First-principles data

According to r2SCAN meta-GGA, the (11-21) surface of YMgTl (P-62m) (ending in 2 Tl over 2 Y) has a work function of 3.95 eV.

According to r2SCAN meta-GGA, YAgSi (11-21) (P-62m) (top layer 2 Si, then 2 Y) has a work function of 3.96 eV.

At the r2SCAN meta-GGA level, the (101) surface of ZrIn3 (I4/mmm) (ending in In over In and Zr) shows a work function of 4.17 eV.

At the r2SCAN meta-GGA level, CaNi2Si2 (001) (I4/mmm) (top layer half a layer of Ca, then Si) shows a work function of 2.30 eV.

According to r2SCAN meta-GGA, the (100) surface of GeSi7 (P-43m) (ending in GeSi over 2 Si) has a work function of 5.18 eV.

At the r2SCAN meta-GGA level, Zn3Mn3O8 (11-1) (C2/m) (top layer Mn2O4, then Zn) shows a work function of 5.55 eV.

According to r2SCAN+rVV10, La3Si3Cl2 (001) (C2/m) (top layer Si, then Cl) has a work function of 3.77 eV.

According to r2SCAN meta-GGA, Ca2Pd3Al (0001) (R-3m) (top layer Al, then Ca) has a work function of 3.30 eV.

According to r2SCAN meta-GGA, pyrite-type silicon diphosphide (110) (top layer P, then Si2P2) has a work function of 4.85 eV.

According to r2SCAN meta-GGA, Mg4NiPt3 (001) (I4/mmm) (top layer 2 Mg, then 2 Pt) has a work function of 2.67 eV.

According to r2SCAN meta-GGA, CaMgPb (100) (Pnma) (top layer Ca, then Mg) has a work function of 2.25 eV.

At the r2SCAN meta-GGA level, diiron boride (111) (Fddd) (top layer Fe, then 2 Fe) shows a work function of 3.79 eV. In the lab, Fe2B (I4/mcm) shows a work function of 3.3 eV.

According to r2SCAN meta-GGA, the (001) surface of YPdPt2 (P4/mmm) (ending in 2 Pt over YPd) has a work function of 5.29 eV.

At the r2SCAN meta-GGA level, Ti6Pb2O (0001) (P-3m1) (top layer O, then Pb) shows a work function of 4.23 eV.

According to r2SCAN meta-GGA, WAl12 (100) (Im-3) (top layer 4 Al, then WAl4) has a work function of 4.11 eV.

According to r2SCAN meta-GGA, Y3AlC (100) (Pm-3m) (top layer Y2C, then YAl) has a work function of 3.25 eV.

According to r2SCAN meta-GGA, CaCuAuSi2 (001) (I-4m2) (top layer Si, then CuAu) has a work function of 4.68 eV.

According to r2SCAN meta-GGA, LuCuAs2 (100) (P4/nmm) (top layer LuCuAs2, then LuCuAs2) has a work function of 4.20 eV.

According to r2SCAN meta-GGA, C15 MgCu2 (110) (top layer Cu, then MgCu) has a work function of 4.07 eV.

At the r2SCAN meta-GGA level, the (01-12) surface of Y3ScAl8 (R3m) (ending in 6 Al over 2 Y) shows a work function of 4.41 eV.

At the r2SCAN meta-GGA level, Ca10Si6F (112) (I-42m) (top layer 2 Ca, then Si) shows a work function of 3.06 eV.

At the r2SCAN meta-GGA level, Ta4MoC4 (110) (I4/m) (top layer TaC, then TaC and TaC) shows a work function of 3.53 eV.

According to r2SCAN meta-GGA, ditantalum silicide (210) (Pnma) (top layer Si, then Ta) has a work function of 4.50 eV.

According to r2SCAN meta-GGA, La3Pd2ZnIn3 (11-21) (P-62m) (top layer half a layer of ZnIn, then 2 Pd) has a work function of 3.51 eV.